DFT results

InAlMo$_{2}$O$_{8}$ (P-3m1) was studied in MVS (remark: doubtful), where its hole effective mass (harmonic mean over directions) equals 3.790 m_0.
Sc$_{2}$NbVO$_{7}$ (Cm) was studied in HISS (remark: doubtful), where its hole effective mass (harmonic mean over directions) equals 3.011 m_0.
Pb$_{2}$GeSeTe$_{2}$ (Imm2) was studied in GGA-PBEsol (remark: doubtful), where its hole effective mass (harmonic mean over directions) equals 0.112 m_0.
Within SCAN, B$_{2}$NP (P3m1) is found to have a hole effective mass (harmonic mean over directions) of 0.326 m_0.
Within LAK, NaIn2SbTe2 (I-4m2) is found to have a hole effective mass (harmonic mean over directions) of 0.281 m_0.
MgAl$_{2}$Se$_{4}$ (P-42m) was studied in r2SCAN+D3(BJ)-ATM (remark: doubtful), where its hole effective mass (harmonic mean over directions) equals 0.871 m_0.
Ca$_{3}$PIBr$_{2}$ (P4/mmm) was studied in LDA, where its hole effective mass (harmonic mean over directions) equals 0.355 m_0.
KLaSn$_{2}$O$_{6}$ (C2/m) was studied in r2SCAN+D3(BJ) (remark: doubtful), where its hole effective mass (harmonic mean over directions) equals 4.838 m_0.
K2Tl2SeS3 (Fmm2) was studied in GGA-PBEsol, where its hole effective mass (harmonic mean over directions) equals 0.961 m_0, its Voigt–Reuss–Hill shear modulus equals 12.78 GPa, its polycrystalline Young's modulus (Hill) equals 32.43 GPa, its highest Γ-point phonon frequency of the simulation cell equals 285.4 1/cm, its E$_{mix}$ (ref. KTlSe$_{2}$ and KTlS$_{2}$, both I4/mcm) equals 3.721 meV/atom and its Hill-averaged Poisson ratio equals 0.269.
Within r²SCAN, Ag$_{2}$LuGaSe$_{2}$Te$_{2}$ (C2) is found to have a hole effective mass (harmonic mean over directions) of 0.711 m_0.
InBiSe (P2$_{1}$/m) was studied in LDA, where its hole effective mass (harmonic mean over directions) equals 0.398 m_0, its Voigt–Reuss–Hill shear modulus equals 10.82 GPa, its polycrystalline Young's modulus (Hill) equals 28.29 GPa and its Hill-averaged Poisson ratio equals 0.307.
K$_{2}$NaP (F-43m) was studied in r²SCAN, where its hole effective mass (harmonic mean over directions) equals 0.601 m_0.
Within r2SCAN+D3(BJ), Be$_{2}$Zn$_{3}$S$_{3}$Se$_{2}$ (R3m) is found to have a hole effective mass (harmonic mean over directions) of 0.487 m_0.
Within LDA, LiAlS$_{2}$ (P3m1) is found to have a hole effective mass (harmonic mean over directions) of 0.807 m_0.
Within r²SCAN, Cu$_{2}$CdTiS$_{2}$Se$_{2}$ (Fmm2) (remark: doubtful) is found to have a hole effective mass (harmonic mean over directions) of 0.973 m_0.
CaMg$_{2}$AsP (P-3m1) (superlattice period 2 + 2) was studied in r²SCAN, where its hole effective mass (harmonic mean over directions) equals 0.346 m_0.
Within GGA-PBEsol, CaAsO$_{2}$Cl (P2$_{1}$/m) is found to have a hole effective mass (harmonic mean over directions) of 1.294 m_0.
Na2MgGeTe4 (I-42m) was studied in HISS (remark: doubtful), where its hole effective mass (harmonic mean over directions) equals 0.636 m_0.
Within r2SCAN+D3(BJ)-ATM, Rb$_{2}$NbSeBrCl$_{4}$ (I4mm) is found to have a hole effective mass (harmonic mean over directions) of 1.626 m_0, a highest Γ-point phonon frequency of the simulation cell of 346.2 1/cm and an E$_{mix}$ (ref. Rb$_{2}$NbSeCl$_{5}$ and Rb$_{2}$NbSeBr$_{5}$, both I4mm) of -4.368 meV/atom.
AlSiS$_{3}$ (C2/m) was studied in r2SCAN+D3(BJ), where its hole effective mass (harmonic mean over directions) equals 0.850 m_0 and its highest Γ-point phonon frequency of the simulation cell equals 580.1 1/cm.
B$_{5}$PAs$_{3}$Sb (R3m) was studied in GGA-PBEsol, where its hole effective mass (harmonic mean over directions) equals 0.291 m_0, its Voigt–Reuss–Hill shear modulus equals 120.3 GPa, its polycrystalline Young's modulus (Hill) equals 278.5 GPa, its C$_{11}$ equals 305.4 GPa and its C$_{12}$ equals 54.98 GPa.
Within r²SCAN, RbScMnCl$_{6}$ (P312) (remark: doubtful) is found to have a hole effective mass (harmonic mean over directions) of 5.635 m_0.
AcInSe$_{2}$ (R-3m) was studied in r²SCAN, where its hole effective mass (harmonic mean over directions) equals 0.285 m_0.
Within r²SCAN, Rb$_{2}$SBr$_{4}$ (I4/mmm) (remark: doubtful) is found to have a hole effective mass (harmonic mean over directions) of 6.654 m_0.